A (101̄1)-oriented surface of trigonal HfTiInN (P3̄m1, No. 164) was studied in r2SCAN+rVV10, where its surface energy per unit area equals 1.87 J/m2.

Bi12NiTa3O28 (P1) was studied in r2SCAN, where its E_form equals -1.68 eV per atom.

A (100)-oriented surface of tetragonal Tb₂Ni₂Sn (P4/mbm, No. 127) (no spin) was studied in r2SCAN, where its WF equals 2.96 eV.

Within r2SCAN, tetragonal Pt₇Ge (I4̄2m, No. 121) is found to have a density of 19.50 g cm⁻³, an E_coh of 5.58 eV per atom and a DOS at EF of 1.166 per eV per atom.

A (112)-oriented surface of orthorhombic Pt₂PdSi (Cmcm, No. 63) was studied in r2SCAN, where its surface energy per unit area equals 1.49 J/m2.

monoclinic Mg₃FeO₄ (C2/m, No. 12) (ion: O, by: vacancy, charge: 0, directions: 1) was studied in a learned potential (on structures that it relaxed and DFT didn't), where its migration barrier for O by vacancies in a neutral cell along the easiest path, by a learned potential equals 2.85 eV.

Within r2SCAN+rVV10, rhombohedral Pb₂₄CuSn₇Te₃₂ (R3m, No. 160) is found to have a density of 7.67 g cm⁻³, a formation energy ΔEcp relative to the most competing phases of 17 meV atom⁻¹, an E_coh of 3.27 eV per atom and a DOS at EF of 0.16 per eV per atom.

orthorhombic PdSnSe₂ (Pmn2₁, No. 31) was studied in r2SCAN+rVV10, where its net magnetization equals 0.00 μ_B/atom.

The (011) surface of orthorhombic PtSi (Pnma) was studied in LDA, where its WF equals 5.05 eV. In experiments on PtSi (Pnma), the work function is 5.4 eV (approximate mid-value of reported values).

triclinic Ba₇CdAl₁₆O₃₂ (P1, No. 1) (no spin) was studied in r2SCAN0, where its volume equals 14.6 Å³ per atom.

Within r2SCAN, orthorhombic UTi₃Tc₄ (Pmmm, No. 47) is found to have a net magnetization of 0.00 μ_B/atom.

Ag2PbSe2 (P-3m1) was studied in rev-vdW-DF2, where its E_form equals -0.22 eV per atom.

Within r2SCAN, WMo8 (I4/mmm) is found to have a rigidity modulus of 130 GPa and a modulus of elasticity of 339 GPa.

perovskite CaTcO₃ was studied in PBEsol, where its E_form equals -2.20 eV per atom.

rhombohedral Zn₃In₂Te₆ (R3, No. 146) was studied in r2SCAN+rVV10, where its density equals 5.71 g cm⁻³, its formation energy ΔEcp relative to the most competing phases equals 19 meV atom⁻¹ and its E_coh equals 2.78 eV per atom.

Within r2SCAN+rVV10, at 300 K with vibrations, orthorhombic Y₂SbSe (Pmmn, No. 59) is found to have a r2SCAN volume at room temperature including vibrational effects of 26.91 Å³ per atom.

monoclinic Cs₂SiS₃ (C2/m, No. 12) was studied in r2SCAN, where its E_form equals -1.34 eV per atom.

vacancy-ordered double perovskite cesium hafnium iodide was studied in r2SCAN+rVV10, where its E_form equals -1.46 eV per atom.

Cu2ZnSiTe2Se2 (Fmm2) was studied in r2SCAN+rVV10, where its net magnetization equals 0.00 μ_B/atom.

Within a search for hops corrected in HSE06 (with a learned potential, which alone relaxed some or all structures), orthorhombic calcium hafnate (Pnma, No. 62) is found to have a HSE06 migration barrier of interstitial Cu along the lowest-energy path of 0.51 eV.

monoclinic CaBiScSe₄ (P2/m, No. 10) was studied in r2SCAN+rVV10, where its incompressibility equals 48 GPa.

Within r2SCAN, orthorhombic LiSn₂P₃ (Cmc2₁, No. 36) is found to have a net magnetization of 0.00 μ_B/atom.

Within r2SCAN, the (001) surface of Ti4Cu2In5 (P2/m) is found to have a WF of 4.20 eV.

Within derived from HSE06, and from the study of doping limits (r2SCAN, against HSE06's band edges), orthorhombic Dy₃NSe₃ (Pnma, No. 62) is found to have a Fermi energy range ΔEF between the two doping limits of 2.03 eV.